DFT results

crystal & space group & system & method & slip vector magnitude [Å] \\
\hline
cubic boron nitride & #216 & 1/2[1-10](111) slip, shuffle-set slip, ε_zz = +3% (z along the slip-plane normal), with the work term for the corresponding constant stress & r2SCAN & 2.552 \\
cubic CuBe & #221 & 1/2[1-11](110) slip & r2SCAN & 2.315 \\
ZnSe & F-43m & slip by 1/6[11-2] on (111), in the glide set, with 2×10²⁰ free holes per cm³ & r2SCAN & 2.313 \\
cubic gallium antimonide & #216 & 1/6[11-2](111) slip, glide set, hole-doped to 2×10²⁰ h⁺/cm³ & r2SCAN & 2.504 \\
NbAs & I41md & slip by [100] on (010), between atomic planes 1.73 Å apart & r2SCAN & 3.458 \\
hexagonal silicon carbide & #186 & 1/3[-12-10](10-10) slip, cut between adjacent atomic planes with a spacing of 1.78 Å & r2SCAN & 3.075 \\
cubic zinc telluride & #216 & 1/6[11-2](111) slip, slip between the narrowly spaced planes (glide set), 3% out-of-plane compression, p–V-type work against that constant normal stress counted & r2SCAN & 2.496 \\
cubic gallium arsenide & #216 & 1/2[1-10](110) slip & r2SCAN & 4.008 \\
hexagonal beryllium oxide & #186 & 1/3[1-100](0001) slip, glide set, biaxially stretched by 2% parallel to the slip plane & r2SCAN & 1.585 \\
hexagonal gallium phosphide & #186 & 1/3[2-1-10](0001) slip, shuffle-type slip plane & r2SCAN & 3.842 \\
AlN & P63mc & slip by 1/3[-12-10] on (10-10), between atomic planes 1.79 Å apart, with 10×10²⁰ free electrons per cm³ & r2SCAN & 3.107 \\
IrAl & Pm-3m & slip by 1/2[1-11] on (110), under 3% tensile strain along the plane's normal, counting the work against that constant stress & r2SCAN & 2.593 \\
cubic lead sulfide & #225 & 1/2[1-10](111) slip & r2SCAN & 4.225 \\
hexagonal gallium nitride & #186 & 1/3[-12-10](10-10) slip, interplanar spacing 1.84 Å at the slip plane, free-electron concentration 10×10²⁰ cm⁻³ & r2SCAN & 3.184 \\
AlAs & F-43m & slip by 1/6[11-2] on (111), in the glide set, with 2×10²⁰ free electrons per cm³ & r2SCAN & 2.318 \\
cubic niobium carbide & #225 & 1/2[1-10](111) slip & r2SCAN & 3.169 \\